Simulation summary

We ran r2SCAN on a freestanding sheet of platinum diselenide and found that its electron affinity χ is 4.4 eV.

When a freestanding sheet of BiSbS3 is calculated with HSE06@PBE (remark: doubtful), the electron affinity χ is 5.0 eV.

When a freestanding sheet of indium monosulfide is calculated with TPSS, the electron affinity χ is 4.3 eV.

When a freestanding sheet of GaGe2SbS5 is calculated with PBE (remark: doubtful), the electron affinity χ is 4.5 eV.

When a freestanding sheet of W2SnS5Se is calculated with PBE (remark: doubtful), the electron affinity χ is 5.3 eV.

When a sheet of HfSeTe (+2.4% biaxial strain in its plane) is calculated with PBE, the electron affinity χ is 4.7 eV.

We ran LDA on a freestanding sheet of silicon phosphide and found that its electron affinity χ is 4.2 eV.

When a freestanding sheet of CdSeMoO6 is calculated with LDA, the electron affinity χ is 5.5 eV.

When a freestanding sheet of ZrSSe is calculated with PBEsol (remark: doubtful), the electron affinity χ is 5.7 eV.

We ran PBEsol on a freestanding sheet of stannic oxide (remark: doubtful) and found that its electron affinity χ is 5.7 eV.

We ran PBEsol on a sheet of ZrSnS2Se2 (+1% biaxial strain in its plane) and found that its electron affinity χ is 6.3 eV.

When a freestanding sheet of BiVBr6 (+3% uniaxial strain along a shortest lattice vector) is calculated with HSE06, the electron affinity χ is 5.1 eV.

When a freestanding sheet of scandium(III) telluride is calculated with HSE06, the electron affinity χ is 4.5 eV.

When a freestanding sheet of SnPtSe4 is calculated with PBEsol, the electron affinity χ is 4.7 eV.

We ran LDA on a freestanding sheet of Ge2PBr (-2% biaxial strain in its plane) and found that its electron affinity χ is 4.6 eV.

We ran HSE06@PBE on a freestanding sheet of ordered Bi2Se1.5S1.5 (remark: doubtful) and found that its electron affinity χ is 3.5 eV.

We ran HSE06@PBE on a sheet of PtS2 and found that its electron affinity χ is 4.3 eV.

We ran PBEsol on a sheet of TiSSe (on the lattice of SnSSe) and found that its electron affinity χ is 5.6 eV.

When a freestanding sheet of molybdenum disulphide (+3% uniaxial strain along a shortest lattice vector) is calculated with r2SCAN, the electron affinity χ is 4.6 eV.

When a freestanding sheet of RuNiCl6 is calculated with RPBE, the electron affinity χ is 5.8 eV.

When a freestanding sheet of CdSn3O4 (-1% uniaxial strain in its plane, at right angles to a shortest lattice vector) is calculated with PBEsol (remark: doubtful), the electron affinity χ is 2.8 eV.

When a freestanding sheet of W2MoS4Se2 (+4% biaxial strain in its plane) is calculated with MS2 (remark: doubtful), the electron affinity χ is 4.8 eV.

When a freestanding sheet of GeSb2Se4 (-1.5% biaxial strain in its plane) is calculated with LDA (remark: doubtful), the electron affinity χ is 5.4 eV.

We ran PBEsol on a freestanding sheet of ZrTiSeS3O2 (+2% biaxial strain in its plane) (remark: doubtful) and found that its electron affinity χ is 4.6 eV.